According to r²SCAN+U shifted to the HSE06 gap, orthorhombic neodymium manganite (remark: 4f levels left out) has a computed onset–gap separation (E_onset − E_gap) of 0.98 eV, a direct absorption onset at α = 10 μm⁻¹ of 2.78 eV, a 589 nm absorption coefficient due to k-conserving transitions of 0.047 per μm and a η_max of an ideal 0.5 μm thick solar cell (direct transitions only) of 7.7 %. According to r²SCAN, ZrRh6Zn5 in Cmmm, no. 65 has a shortest Rh–Zn bond length of 2.57 Å and a shortest Zr–Rh bond length of 2.67 Å. At the r²SCAN level, Ag2Rh3O8 in C2/m shows a mean atomic volume of 12.5 Å³ per atom. At the r²SCAN level, YZr4O9 in P1, no. 1 shows a Pugh's ratio B/G of 2.48, a longitudinal acoustic velocity of 7.14 km s⁻¹, a transverse speed of sound of 3.66 km s⁻¹, an average elastic wave velocity vm of 4.10 km s⁻¹, a TD of 529 K and a minimum lattice thermal conductivity of 1.5 W/m-K. At the r²SCAN+rVV10 shifted to the HSE06 gap level, Cs2KAmCl6 in Fm-3m shows a direct absorption onset at α = 10 μm⁻¹ of 6.49 eV, a 589 nm absorption coefficient due to k-conserving transitions of 0.00 per μm and a η_max of an ideal 0.5 μm thick solar cell (direct transitions only) of 0.7 %. At the r²SCAN+U level, Pu2O2Cl5 in Cmmm, no. 65 shows an average Bader volume of Pu of 16.6 Å^3, an average Bader volume of O of 16.6 Å^3 and an average Bader volume of Cl of 30.6 Å^3. According to r²SCAN, Sr2Pt5Zn5 in Pmmm has a shortest Pt–Zn bond length of 2.56 Å, a nearest-neighbour Pt–Pt distance of 2.73 Å and a shortest Sr–Pt bond length of 3.07 Å. According to r²SCAN, Ti5RhPd4 in P4/mmm, no. 123 has a shortest Ti–Rh bond length of 2.68 Å and a shortest Ti–Pd bond length of 2.77 Å. At the r²SCAN level, TiTa2VC4 in P2/m, no. 10 shows a Ti 3d projected DOS at the Fermi level (states/eV per Ti atom) of 0.37, a Ta 5d projected DOS at the Fermi level (states/eV per Ta atom) of 0.27, a V 3d projected DOS at the Fermi level (states/eV per V atom) of 0.95 and a C 2p projected DOS at the Fermi level (states/eV per C atom) of 0.13. According to HSE06, C20H11ClN2O2 in P-1, no. 2 has a computed band-gap energy of 3.51 eV. At the r²SCAN+rVV10 level, Rb2NaBi in P63/mmc shows an electron mass m* in the basal (ab) plane of 0.10 m_0 and an electron effective mass me* along the c direction of 0.15 m_0. At the r²SCAN+rVV10 level, Rb2Pb2USe6 in C2/m, no. 12 shows a computed band-gap energy of 0.85 eV. According to r²SCAN+rVV10, SrSb2 in Pnma, no. 62 has an interband ε2 at 0.5 eV of 7.5, an interband ε2 at 0.75 eV of 8.4, an interband ε2 at 1 eV of 10, an interband ε2 at 1.25 eV of 11, an interband ε2 at 1.5 eV of 16 and an interband ε2 at 2 eV of 18. At the r²SCAN level, Cs3TcF7 in P4/mbm, no. 127 shows a zz component of the Tc electric-field-gradient tensor in its principal axis system of 0.93 ×10²¹ V/m², a quadrupole asymmetry parameter for technetium of 0.25, a size of the Tc NMR quadrupolar coupling CQ of 2.89 MHz and a highest zero-field quadrupole resonance frequency of the Tc nuclei of 0.479 MHz. According to HSE06, SmDyS2I2 in Pmm2, no. 25 (remark: 4f levels left out) has a computed band-gap energy of 3.47 eV. At the GW (G0W0 from r²SCAN) level, CdCON2H4Cl2 in P-1 shows a computed band-gap energy of 6.55 eV. At the r²SCAN level, Ag2InF6 in P2_1/c, no. 14 shows a transport spin polarisation of -100 %. At the r²SCAN level, Hf3PdPt2Zn2Al in Amm2, no. 38 shows a R at λ = 450 nm of 55 %, a R at λ = 550 nm of 56 %, a R at λ = 633 nm of 54 % and a R at λ = 650 nm of 53 %. At the r²SCAN+U shifted to the HSE06 gap level, Co3CrO8 in Cc, no. 9 shows a refractive index along the b axis at 589 nm of 2.69, a refractive index for 589 nm light polarised at an angle of 5° to the a-axis of 2.80 and a n (λ = 589 nm, E nearly ⊥ ab) of 3.33. According to r²SCAN+U, Ni2AlO4 in Imma, no. 74 has an ωp of 1.41 eV, a vF,rms of 2.05 ×10⁵ m/s, a bulk resistivity × electron mean free path of 54.5 ×10⁻¹⁶ Ω m², a minimum plasma frequency of 0.98 eV, a Drude plasma energy (maximum over directions) of 1.88 eV and a product of resistivity and electron mean free path along the most favourable axis of 36.0 ×10⁻¹⁶ Ω m². According to r²SCAN, RbAlSiO4 in P6_3, no. 173 has a shortest Si–O bond length of 1.62 Å, a shortest Al–O bond length of 1.74 Å and a shortest Rb–O bond length of 3.04 Å. At the r²SCAN level, Nb2Zn3Al3 in Pmmm shows an elastic constant C11 of 251 GPa, an elastic constant C12 of 86.0 GPa, an elastic constant C13 of 74.3 GPa, an elastic constant C22 of 244 GPa, an elastic constant C23 of 77.3 GPa and an elastic constant C33 of 255 GPa. According to r²SCAN, Mg7Zr in I4/mmm, no. 139 has a nearest-neighbour Mg–Mg distance of 3.08 Å and a shortest Mg–Zr bond length of 3.13 Å. According to r²SCAN+U, ZnMn3O7 in R-3, no. 148 has an average net Bader charge per Zn atom of 1.40 e, an average net Bader charge per Mn atom of 2.00 e and an average net Bader charge per O atom of -1.06 e. According to r²SCAN, Fe6CoPt5 in Immm has a N(EF) with SOC of 0.73 per eV per atom and a spin-orbit-corrected cohesive energy E_coh of 5.10 eV/atom. At the r²SCAN level, La2RhIrGa in P4/nmm, no. 129 shows a R at λ = 450 nm of 53 %, a R at λ = 550 nm of 53 %, a R at λ = 633 nm of 57 % and a R at λ = 650 nm of 57 %. At the r²SCAN + spin-orbit coupling level, CaAuScS3 in Cmcm shows a spin splitting of the valence band of 0.00 meV, a valence-band linear Rashba/Dresselhaus spin-splitting coefficient of 0.00 eV Å, a conduction-band spin splitting of 0.00 meV and a conduction-band spin-splitting coefficient α of 0.00 eV Å. According to r²SCAN, Sc2MgP2 in P4/mbm, no. 127 has a Sc 3d PDOS per atom integrated over occupied states of 2.0, a DOS-weighted average of E − EF over occupied Sc 3d states of -2.70 eV, a P 3p PDOS per atom integrated over occupied states of 4.2 and a DOS-weighted average of E − EF over occupied P 3p states of -3.63 eV. According to r²SCAN, Ti3Ir2CuGa2Al in Amm2 has an ωp of 1.39 eV, a vF,rms of 2.32 ×10⁵ m/s, a bulk resistivity × electron mean free path of 74.2 ×10⁻¹⁶ Ω m², a minimum plasma frequency of 0.92 eV, a Drude plasma energy (maximum over directions) of 1.84 eV and a product of resistivity and electron mean free path along the most favourable axis of 59.6 ×10⁻¹⁶ Ω m². According to r²SCAN+U, Li4FeVTe2O12 in P1 has an average electron effective mass of 3.10 m_0. According to r²SCAN+rVV10, C13H13ClN4O in P-1, no. 2 has a me* (DOS) of 5.2 m_0, a 300 K effective density of conduction-band states NC of 2.9e+20 cm⁻³, an energy separation between the two lowest conduction bands of 0.03 eV, a hole effective mass mh* of 8.1 m_0, a hole density-of-states effective mass of 8.8 m_0 and a valence band effective density of states Nv at 300 K of 6.5e+20 cm⁻³. According to r²SCAN, Ag4Al3 in P-1, no. 2 has an interband ε2 at 3 eV of 10 and an interband ε2 at 5 eV of 3.5.